According to r²SCAN+D3(BJ), a zinc-for-gallium substitution in GaIn3TeSe3 [R3m, rhombohedral] (1 out of 4) has a cell length a of 4.045 angstrom, a c lattice constant of 49.80 angstrom, an average distance from the dopant site to its 4 nearest neighbors of 2.545 angstrom and a volume change per atom of -1.055 %.
According to PBEsol, a nitrogen-for-oxygen substitution (site 1 of 4) in Nb3HfO8 [R-3m, rhombohedral] (12.5% N-doped) has a cell length a of 3.518 angstrom, a c lattice constant of 34.50 angstrom, an average distance from the dopant site to its 4 nearest neighbors of 2.122 angstrom and a volume change per atom of 0.736 %.
According to r²SCAN+D3(BJ), a phosphorus-for-sulfur substitution (site 1 of 2) in GaSH [P1, triclinic] (1 out of 8) has a cell length a of 3.622 angstrom, a unit-cell edge length b of 3.622 angstrom, a c lattice constant of 9.947 angstrom, an average distance from the dopant site to its 3 nearest neighbors of 2.292 angstrom and a volume change per atom of 0.381 %.
According to r²SCAN, AlZnCa4 [P4/mmm, tetragonal] has a cell length a of 3.725 angstrom, a c lattice constant of 13.31 angstrom, a density of 2.271 g/cm^3, a ⟨d_NN⟩ of 3.189 angstrom and a shortest nearest-neighbor distance of 3.165 angstrom.
According to r²SCAN, an arsenic-for-antimony substitution (site 3 of 4) in Ga4HgSb4Te [R3m, rhombohedral] (1 out of 16) has a cell length a of 4.362 angstrom, a c lattice constant of 54.06 angstrom, an average distance from the dopant site to its 4 nearest neighbors of 2.537 angstrom and a volume change per atom of -1.062 %.
At the r²SCAN+D3(BJ) level, a lead-for-tin substitution (site 2 of 3) in Sn3HfS5Se3 [Pm, monoclinic] (1 out of 9) shows a cell length a of 8.832 angstrom, a unit-cell edge length b of 3.724 angstrom, a c lattice constant of 8.928 angstrom, an average distance from the dopant site to its 6 nearest neighbors of 2.701 angstrom and a volume change per atom of 0.500 %.
At the r²SCAN level, a beryllium-for-gallium substitution (site 3 of 5) in Ga5InBAs7 [R3m, rhombohedral] (20% Be-doped) shows a cell length a of 3.899 angstrom, a c lattice constant of 68.39 angstrom, an average distance from the dopant site to its 4 nearest neighbors of 2.325 angstrom and a volume change per atom of -3.724 %.
According to r²SCAN, Y3Cu3Sb4 [I-43d] has a cell length a of 9.568 angstrom.
At the r²SCAN level, a sulfur-for-oxygen substitution in Cu2BaO2 [I41/amd, tetragonal] (1 out of 12) shows a cell length a of 5.786 angstrom, a c lattice constant of 10.20 angstrom, an average distance from the dopant site to its 2 nearest neighbors of 2.095 angstrom and a volume change per atom of 3.703 %.
At the r²SCAN level, MoNb5C3N3 [P3m1, trigonal] shows a cell length a of 3.003 angstrom and a c lattice constant of 16.52 angstrom.
At the r²SCAN level, a niobium-for-chromium substitution in L12 Pt3Cr (1 out of 8) shows a cell length a of 3.907 angstrom, an average distance from the dopant site to its 12 nearest neighbors of 2.756 angstrom and a volume change per atom of 1.014 %.
According to r²SCAN, GaIr2Ta [I4/mmm, tetragonal] has a cell length a of 4.028 angstrom, a c lattice constant of 7.416 angstrom, a density of 17.54 g/cm^3, a ⟨d_NN⟩ of 2.737 angstrom and a shortest nearest-neighbor distance of 2.737 angstrom.